Calculated properties

formula  symmetry  system  theory  result  measured
beta-Y5Mg24  -  -  r²SCAN  cell volume per atom 24 Å^3/atom  -
BeNiAl4O8  R-3m  -  r2SCAN+U  formation energy from the elements -3.0 eV per atom  -
monoclinic AlGe2AsO8  #15  -  r2SCAN+rVV10  B0 258 GPa  -
tetragonal Mg2RhPt2  #139  -  PBEsol  formation energy from the elements -0.4 eV per atom  -
orthorhombic Ca7Cu8NiO16  #25  -  HSE06  formation energy from the elements -1.7 eV per atom  -
CaCu5-type LaCo5  -  -  r²SCAN  formation energy from the elements 0.0 eV per atom  -
tetragonal LaZn2Ga4  #115  -  PBEsol  crystallographic density Dx 6.68 g/cm3; energy relative to the most stable decomposition products 101 meV/atom; total density of states (TDOS) at EF 0.44 per eV per atom  -
rhombohedral Zn2TiGeO6  #146  -  HSE06  computed direct band gap 4.59 eV  -
hexagonal TaW3C4  #187  -  r²SCAN  cell volume per atom 11 Å^3/atom  -
trigonal Bi2Mg4O9  #165  -  PBEsol  B0 133 GPa  -
tetragonal CuIn2AsS2  #119  -  HSE06  computed direct band gap 0.64 eV; computed band gap including spin-orbit coupling 0.63 eV  -
tetragonal CaLaAlSiN4  #82  -  HSE06  cell volume per atom 13 Å^3/atom  -
MgAs  Pbca  -  r²SCAN  formation energy from the elements -0.6 eV per atom  -
monoclinic CsSeS  #14  -  r2SCAN+rVV10  formation energy from the elements -0.8 eV per atom  -
hexagonal TbZrB4  #191  -  r2SCAN+rVV10  crystallographic density Dx 7.29 g/cm3; total density of states (TDOS) at EF 0.218 per eV per atom  -
monoclinic Mg3IrW4O16  #13  -  r2SCAN+U  crystallographic density Dx 7.94 g/cm3  -
tetragonal NaHf2Al7Si  #129  -  r²SCAN  shear modulus of elasticity 48 GPa; tensile modulus 118 GPa  -
rhombohedral Hf2GeTe2  #166  -  a learned potential, on a structure that the potential relaxed and DFT didn't  volume after relaxation with a machine-learning interatomic potential instead of DFT 25.18 Å^3/atom; E_f (MLIP energy and geometry, not DFT-relaxed) -0.872 eV per atom; MLP-predicted formation energy with respect to competing phases for a structure relaxed by the MLP only, without DFT 31 meV/atom  -
rhombohedral Sc5Zr2Ta3Os10(11-26) slab  #160  -  r²SCAN  surface energy γ 3.0 J/m²  -
TiSi2  I4/mmm  (110) surface  r²SCAN  work function 3.9 eV  TiSi2 (Fddd): work function 3.95 eV
tetragonal LaOF  P4/nmm  -  r²SCAN  B0 114 GPa  -
triclinic Pt4Bi3Sb5  #2  -  r²SCAN  B0 104 GPa  -
trigonal Co2Pt9  #164  -  r²SCAN  largest site-resolved magnetic moment 2.22 μB; magnetic polarization J 0.00 T; unsigned degree of spin polarisation at EF 0.00 %; ferromagnetic stabilization energy relative to the lowest competing magnetic order -8 meV per magnetic atom  -
monoclinic KW3Si6  #12  -  r2SCAN+rVV10  formation energy from the elements -0.2 eV per atom  -